Computed values

We ran vdW-DF3-opt2 on the (010) facet of ScNiP in Pnma, #62 (d_slab = 5.6 Å) (remark: doubtful: it includes the strain energy of another functional's geometry) and found that its surface energy σ is 2.20 J m-2.